Computed values

When a hexagonal Co(0001)/cubic Cr(100) junction is calculated with r²SCAN+rVV10, the work of separation per unit area is 3.20 J m⁻², the shortest interatomic distance across the interface is 2.42 Å and the contact potential difference V<sub>CPD</sub> is 1.27 eV. When Fm-3m Au(110) on I4/mmm PbF4(001), fit 2 is calculated with r²SCAN+rVV10 (remark: this method failed a lab check: work of separation), the work of separation per unit area is 0.995 J m⁻². When a cubic NdCd(110)/cubic ZnS(110) junction is calculated with r²SCAN+rVV10 (remark: this method failed a lab check: work of separation), the work of separation per unit area is 1.75 J m⁻². When Ni<sub>2</sub>YSi<sub>2</sub> [No. 139] is calculated with the RPA on two polymorphs (on r²SCAN's orbitals), the RPA energy relative to the other polymorph is -15 meV atom⁻¹. When rhombohedral CdCl<sub>2</sub>(0001)/trigonal SnS<sub>2</sub>(0001) is calculated with r²SCAN+rVV10 with HSE06 band edges, the valence band offset of CdCl<sub>2</sub> with respect to SnS<sub>2</sub> is -1.57 eV and the conduction band offset of CdCl<sub>2</sub> with respect to SnS<sub>2</sub> is 1.00 eV. We ran DFT-r2SCAN on PaYC<sub>3</sub> [No. 123] and found that its crystallographic density D<sub>x</sub> is 7.79 g/cm3, its E<sub>compound</sub> − E<sub>competing</sub> phases is 71 meV atom⁻¹, its cohesion energy is 7.08 eV atom⁻¹ and its Fermi-level density of states is 0.55 per eV per atom. We ran r²SCAN+rVV10 with HSE06 band edges on tetragonal TaP(001) on cubic In<sub>2</sub>O<sub>3</sub>(100), coincidence cell 2 (remark: this method failed a lab check: a barrier's change between two metals on one substrate) and found that its n-type Schottky barrier is -0.382 eV and its p-type Schottky barrier is 2.98 eV. We ran r²SCAN+rVV10 on MoSe2 on Mo0.25W0.75Te2 and found that its areal binding energy is 17.4 meV Å⁻², its interlayer distance d is 3.69 Å and its interface dipole is 0.0938 eV. We ran r²SCAN+rVV10 with HSE06 band edges on cubic Cr(100) on cubic CaS(100) (remark: this method failed a lab check: a barrier's change between two metals on one substrate) and found that its n-type Schottky barrier is 0.166 eV and its p-type Schottky barrier is 3.23 eV. When Y3NiAl3Si2 [P-62m] is calculated with DFT-r2SCAN, the crystallographic density D<sub>x</sub> is 4.54 g/cm3, the E<sub>compound</sub> − E<sub>competing</sub> phases is -14 meV atom⁻¹, the cohesion energy is 4.89 eV atom⁻¹ and the Fermi-level density of states is 0.40 per eV per atom. When tetragonal HfO<sub>2</sub>(101)/orthorhombic LaOS(110) is calculated with r²SCAN+rVV10 with HSE06 band edges, the valence band offset of HfO<sub>2</sub> with respect to LaOS is -3.83 eV and the conduction band offset of HfO<sub>2</sub> with respect to LaOS is -0.0384 eV. When a monoclinic CaAl<sub>4</sub>O<sub>7</sub>(100)/monoclinic CaGa<sub>4</sub>O<sub>7</sub>(100) junction is calculated with r²SCAN+rVV10, the work of separation per unit area is 2.53 J m⁻², the shortest interatomic distance across the interface is 1.76 Å and the interface dipole is -0.100 eV.